Calculated properties

r²SCAN gives LaIr2Zn3 [#191] a states at the Fermi level of 0.39 per eV per atom.

r²SCAN + spin-orbit coupling gives perovskite KZnF3 [Pm-3m] a r2SCAN gap with the coupling of 4.63 eV.

r²SCAN gives Ba2ScAsO6 [#225] a mean Bader basin volume (Ba) of 20.4 Å³, a mean Bader basin volume (Sc) of 8.4 Å³, a mean Bader basin volume (As) of 6.1 Å³ and a mean Bader basin volume (O) of 12.2 Å³.

r²SCAN predicts that Hf2CoB2 [#65] has an interband ε2 (3 eV) of 15 and an interband ε2 (5 eV) of 9.6.

r²SCAN gives Eu2Os2Si2B [#12] a volume of 18.8 Å³ per atom.

r²SCAN predicts that CdAl4As4S [#160] has a bulk over shear modulus of 1.91, a longitudinal sound speed of 5.59 km/s, a transverse sound speed of 3.10 km/s, a mean sound speed of 3.46 km/s, a Debye temperature of 361 K and a minimum lattice thermal conductivity of 0.81 W/(m K).

r²SCAN+U predicts that Tl2NiO4 [#46] has a distance to the next valence band of its spin of 0.00 eV.

r²SCAN predicts that V2W2Mo5 [#2] has a unscreened plasma energy of free electrons of 6.82 eV, a least unscreened plasma energy over polarisations of 6.52 eV, a lowest plasmon of 10.97 eV, a plasmonic quality −ε1/ε2 at 633 nm of 0.07, a sunlight absorbed by an opaque piece of 35 % and a daylight through a 10 nm film of 16 %.

r²SCAN+rVV10 predicts that ScTe [P-6m2] has an interband ε2 (0.5 eV) of 1.8, an interband ε2 (0.75 eV) of 4.4, an interband ε2 (1 eV) of 8.8, an interband ε2 (1.25 eV) of 12, an interband ε2 (1.5 eV) of 9.5 and an interband ε2 (2 eV) of 7.5.

r²SCAN predicts that ZrTi2Al2 [#127] has a resistivity times mean free path along worst axis of 38.9 ×10⁻¹⁶ Ω m².

r²SCAN gives SrBi2HfO6 [#146] a gap slope with pressure of -5.9 meV/GPa, a computed gap slope with log volume of 0.35 eV, a computed least direct gap slope with log volume of 1.06 eV and a hydrostatic bulk modulus of 59.8 GPa.

r²SCAN+rVV10 gives Ba6TeSe4 [#63] a nearest neighbours (Ba–Se) of 3.20 Å and a nearest neighbours (Ba–Te) of 3.51 Å.

r²SCAN predicts that CaVGe3 [P63/mmc] has a magnetic moment of 0.00 μB per atom.

r²SCAN+rVV10 gives GeAsTe3 [#162] a hole mass (in the ab plane) of 0.42 m_e and a hole mass (along c) of 0.57 m_e.

r²SCAN+rVV10 predicts that CaBi2 [I41/amd] has a nearest neighbours (Bi–Bi) of 3.18 Å and a nearest neighbours (Ca–Bi) of 3.33 Å.

r²SCAN predicts that Sc2GeO5 [#15] has a bulk modulus of 129 GPa.

r²SCAN predicts that TaAu5 [#12] has an interband ε2 (3 eV) of 13 and an interband ε2 (5 eV) of 7.3.

r²SCAN+U gives MgMnF6 [R-3] an electron effective mass of 6.00 electron masses.

r²SCAN predicts that omeiite (OsAs2) [#58] has an electron density of states mass of 1.7 m_e, an effective density of conduction states at 300 K of 5.5e+19 per cm³, a distance to the next conduction band of 0.00 eV, a hole mass of 1.0 m_e, a hole density of states mass of 2.7 m_e and an effective density of valence states at 300 K of 1.1e+20 per cm³.

r²SCAN+rVV10 predicts that LiY2Te3 [Immm] has a states at Fermi level with spin-orbit coupling of 0.34 per eV per atom.

r²SCAN+rVV10 gives Ba2CdP2 [Cmc21] a gap slope with pressure of 46.5 meV/GPa, a computed gap slope with log volume of -2.01 eV, a computed least direct gap slope with log volume of -2.01 eV and a hydrostatic bulk modulus of 43.1 GPa.

r²SCAN predicts that MoCr2Si6 [#21] has an electron density of states mass of 1.4 m_e, an effective density of conduction states at 300 K of 4.3e+19 per cm³, a distance to the next conduction band of 0.24 eV, a hole mass of 0.86 m_e, a hole density of states mass of 1.3 m_e and an effective density of valence states at 300 K of 3.9e+19 per cm³.

r²SCAN+U predicts that Rb2TlUCl8 [P2/m] has an electron density of states mass of 13 m_e, an effective density of conduction states at 300 K of 1.1e+21 per cm³, a distance to the next conduction band of its spin of 0.00 eV, a distance to the conduction bottom of the other spin of 0.46 eV, a hole mass of 2.1 m_e and a hole density of states mass of 4.2 m_e.

r²SCAN gives NiAu5Ga4 [C2/m] a plasma frequency of 5.26 eV, a rms Fermi velocity of 7.29 ×10⁵ m/s, a resistivity times mean free path of 14.0 ×10⁻¹⁶ Ω m², a lowest plasma frequency of 4.76 eV, a highest plasma frequency of 5.88 eV and a resistivity times mean free path along best axis of 11.8 ×10⁻¹⁶ Ω m².

r²SCAN + spin-orbit coupling gives C12H10BrN3O2S [#2] a valence spin splitting of 0.00 meV, a valence spin splitting coefficient α of 0.00 eV Å, a conduction spin splitting of 0.00 meV and a conduction spin splitting coefficient α of 0.00 eV Å.

r²SCAN predicts that NiRh2Al3 [P4/mmm] has a volume of 12.8 Å³ per atom.

r²SCAN+rVV10 predicts that C10H5F3N4S [P-1] has a mean Bader basin volume (C) of 8.1 Å³, a mean Bader basin volume (H) of 4.7 Å³, a mean Bader basin volume (N) of 16.8 Å³, a mean Bader basin volume (S) of 25.2 Å³ and a mean Bader basin volume (F) of 14.9 Å³.

r²SCAN+rVV10 predicts that C20H26N4O6S2 [#2] has an electron density of states mass of 3.4 m_e, an effective density of conduction states at 300 K of 1.6e+20 per cm³, a distance to the next conduction band of 0.75 eV, a hole mass of 9.6 m_e, a hole density of states mass of 6.7 m_e and an effective density of valence states at 300 K of 4.4e+20 per cm³.

r²SCAN gives NiRu4P3 [#186] a volume of 13.3 Å³ per atom.

r²SCAN+rVV10 predicts that C15H12N2O [#2] has a computed band gap of 2.72 eV.

r²SCAN+U gives MgNiP2O7 [P-1] a field gradient Vzz (Mg) of 1.76 ×10²¹ V/m², a field gradient's asymmetry (Mg) of 0.94, a quadrupole coupling size (Mg) of 8.46 MHz, a highest NQR line (Mg) of 2.26 MHz, a field gradient Vzz (Ni) of 8.90 ×10²¹ V/m² and a field gradient's asymmetry (Ni) of 0.58.

r²SCAN gives ZrSnSe4 [#36] a r2SCAN gap without the coupling of 0.70 eV.